Calculated properties

formula; space group; case; lab value; method; remark; result
Be2SnGeAs4; I-4; -; -; HSE06; -; theoretical smallest direct gap 1.642 eV
orthorhombic copper germanium selenide; Imm2; -; formation enthalpy = -174.5 kJ/mol (298 K, EMF); r²SCAN; -; formation energy -0.30 eV/atom
C4H8N3O4As; P1; at 1 GPa; -; PET-MAD-S 1.6+D3(BJ) (machine-learned potential); -; volume per atom 9.1 Å3/atom
Zn2SiO4 (zinc silicate); I4/mmm; -; Zn2SiO4 (willemite, R-3): band gap = 5.4 eV; B3LYP; -; theoretical smallest direct gap 4.336 eV
CoIr2Pd2; I4/mmm; -; -; r²SCAN; -; volume per atom 14.0 Å3/atom
Al2SiSe; R-3m; -; -; PBEsol; without LO-TO splitting; highest phonon wavenumber at q = 0 (without LO–TO splitting) 311 cm⁻¹
Rb3CoH6; Fm-3m; -; -; MACE-MPA-0 (machine-learned potential); -; volume per atom 15.0 Å3/atom
ScBiS3; R3c; -; -; HSE06; -; formation energy -1.20 eV/atom
Re2SSeTe2; P3m1; -; -; LDA; doubtful: it includes the strain energy of another functional's geometry; formation energy -0.03 eV/atom
trirutile iron tellurate; -; -; -; HSEsol; -; theoretical energy band gap 2.24 eV
Cd5MgS5Se; Cm; -; -; PET-OMat-S+D3(BJ) (machine-learned potential); -; "modulus of rigidity (Hill average) 15.91 GPa; VRH Young's modulus 43.67 GPa; Hill-averaged Poisson ratio 0.372; polycrystalline longitudinal sound velocity 4.156 km s⁻¹; polycrystalline transverse sound velocity 1.876 km s⁻¹; ΘD (elastic) 214.6 K"
PbCdZn2Se4; P3m1; -; -; vdW-DF-cx; -; theoretical smallest direct gap 1.393 eV
CH3N3O2Se; P-1; 8 GPa; -; DSH; -; theoretical smallest direct gap 6.653 eV
α-Zn3P2; P42/nmc; -; band gap = 1.5 eV; evGW0@r2SCAN; -; theoretical smallest direct gap 1.062 eV
LiIrSi2O6; R3; -; -; RPA@r2SCAN; -; formation energy -2.06 eV/atom
CrPt3Se8; C2/m; -; -; r2SCAN+rVV10; -; net magnetic moment μ 0.23 μB per atom
Ca2Lu2O5; P4/mmm; -; -; LDA; doubtful; harmonic average of the effective mass of holes over crystal directions 1.636 m0
VZnGa2; I-4m2; +1.2% uniaxial strain along [001]; -; HSE06; -; "average DOS within approximately ±0.2 eV of the Fermi level 0.291 states/eV per atom; average Fermi velocity 6.838 10⁵ m/s"
Ta2Nb5; I4/mmm; -1% biaxial strain in the (001) plane; -; PBEsol; -; "average DOS within approximately ±0.2 eV of the Fermi level 1.431 states/eV per atom; strain energy 3.081 meV per atom; direction-averaged in-plane stress σip (positive for tension) -2.559 GPa"
Ba7Sb3N2; I4/mmm; -; -; PET-MAD-S 1.6 (machine-learned potential); -; "stiffness matrix element C44 18.39 GPa; Hill-averaged Poisson ratio 0.286; polycrystalline longitudinal sound velocity 3.413 km s⁻¹; polycrystalline transverse sound velocity 1.867 km s⁻¹; ΘD (elastic) 189.1 K"
BeZn2Te2Se; Cm; -; -; PET-MAD-S 1.6 (machine-learned potential); -; bulk modulus 53 GPa
AgC4P3; Ima2; -; -; rev-vdW-DF2; -; formation energy 0.91 eV/atom
ilmenite lithium niobate; -; uniaxial strain ∥ [1-100]: +1.5%; -; HSE06; doubtful; harmonic average of the effective mass of holes over crystal directions 1.714 m0
Cs3RbF4; Im-3m; -; -; PBEsol; -; electron effective mass 0.41 m0
Se (selenium); Pm-3m; 1.5 GPa; -; PBEsol; -; "average DOS within approximately ±0.2 eV of the Fermi level 0.468 states/eV per atom; average Fermi velocity 16.69 10⁵ m/s"
Pd6Cu2Zn; Fmmm; -; -; PBEsol; -; "average DOS within approximately ±0.2 eV of the Fermi level 0.813 states/eV per atom; modulus of rigidity (Hill average) 59.69 GPa; VRH Young's modulus 161.9 GPa; Hill-averaged Poisson ratio 0.356; polycrystalline longitudinal sound velocity 4.883 km s⁻¹; polycrystalline transverse sound velocity 2.306 km s⁻¹"
TlGaTe2; Ama2; on the lattice of CsGaTe2; -; r²SCAN; -; theoretical smallest direct gap 0.997 eV
Mn2AlZn; P4/mmm; -; -; r²SCAN; -; theoretical energy band gap 0.00 eV
Pb2ZnHgTe4; P2/m; -; -; PET-OMAD-S (machine-learned potential); -; wavenumber of the lowest-lying optical phonon at the Brillouin zone centre (negative if imaginary) 13.24 cm⁻¹
TiNi2Zn; P4/mmm; -; -; MS0; -; formation energy -0.35 eV/atom
SiC (silicon carbide); I-4; -; SiC (phase not stated): density = 3.17 g/cm³ (298 K, synthetic); r²SCAN; -; "ρ 3.089 g/cm3; mean NN distance 1.797 Å; unit cell dimension a 6.968 Å; c lattice constant 4.439 Å; mean distance d_avg of the 4 nearest atoms from the C site 1.822 Å"
HNiOCl; Cm; up-up-down spin configuration; -; PBEsol+SOC; -; theoretical energy band gap 0.88 eV